Simulation summary

We ran ωB97M-V//ωB97X-D3(BJ) on gas-phase Mn(OH)(CO)2⁺ production via e⁻ + Mn(OH)(CO)3 → Mn(OH)(CO)2⁺ + CO + 2e⁻ (remark: not checked against measurements; far from the other functionals) and found that its minimum energy thermochemically required for the reaction at 0 K is 7.40 eV.

When the gas-phase EI fragmentation Ag(O2CH) + e⁻ → [O2CH]⁺ (rearrangement ion) + Ag + 2e⁻ is calculated with CCSD(T)//ωB97X-D3(BJ) (remark: not checked against measurements), the minimum energy thermochemically required for the reaction at 0 K is 10.65 eV.

We ran ωB97M-V//ωB97X-D3(BJ) on the gas-phase dissociative electron attachment e⁻ + AsEt2 → AsEt⁻ + C2H5 (remark: not checked against measurements) and found that its minimum energy thermochemically required for the reaction at 0 K is 1.64 eV.

When Cl atom elimination from ZrCl(OH) upon gas-phase electron capture to leave the Zr(OH)⁻ anion is calculated with PBE0-D3(BJ)//ωB97X-D3(BJ) (remark: not checked against measurements; a ground state's spin is unsure), the minimum energy thermochemically required for the reaction at 0 K is 4.73 eV.

When Cl atom elimination from CCl2BrI upon gas-phase electron capture to leave the CClBrI⁻ anion is calculated with ωB97M-V//ωB97X-D3(BJ) (remark: not checked against measurements), the minimum energy thermochemically required for the reaction at 0 K is 0.67 eV.

When ion-pair production in the gas phase (e + HfF3(OH) → HfF2(OH)⁺ + F⁻ + e) is calculated with B2GP-PLYP-D3(BJ)//ωB97X-D3(BJ) (remark: not checked against measurements), the minimum energy thermochemically required for the reaction at 0 K is 11.03 eV.

When the gas-phase dissociative ionization e⁻ + InMe3(NMe3) → InMe2(NMe3) + CH3⁺ + 2 e⁻ is calculated with B2GP-PLYP-D3(BJ)//ωB97X-D3(BJ) (remark: not checked against measurements), the minimum energy thermochemically required for the reaction at 0 K is 12.57 eV.

When the gas-phase dissociative electron attachment e⁻ + Ru(MeCp)H → RuH⁻ + MeCp is calculated with PBE0-D3(BJ)//ωB97X-D3(BJ) (remark: not checked against measurements), the minimum energy thermochemically required for the reaction at 0 K is 2.98 eV.

We ran B2GP-PLYP-D3(BJ)//ωB97X-D3(BJ) on the gas-phase dissociative electron attachment e⁻ + SiMeF2 → SiMeF + F⁻ (remark: not checked against measurements) and found that its minimum energy thermochemically required for the reaction at 0 K is 1.86 eV.

We ran r²SCAN-D4//ωB97X-D3(BJ) on the gas-phase EI fragmentation B(CF3)3 + e⁻ → [B(CF3)2]⁺ (rearrangement ion) + CF3 + 2e⁻ (remark: not checked against measurements) and found that its minimum energy thermochemically required for the reaction at 0 K is 9.80 eV.

When the gas-phase dissociative ionization e⁻ + GeMe3(tBu) → GeMe3 + tBu⁺ + 2 e⁻ is calculated with PBE0-D3(BJ)//ωB97X-D3(BJ) (remark: not checked against measurements), the minimum energy thermochemically required for the reaction at 0 K is 9.64 eV.

When the gas-phase dissociative electron attachment e⁻ + HSCH2CH2SH → CH2CH2SH⁻ (as loosely held pieces) + SH (parent molecule: 1,2-ethanedithiol) is calculated with B2GP-PLYP-D3(BJ)//ωB97X-D3(BJ) (remark: not checked against measurements), the minimum energy thermochemically required for the reaction at 0 K is 1.04 eV.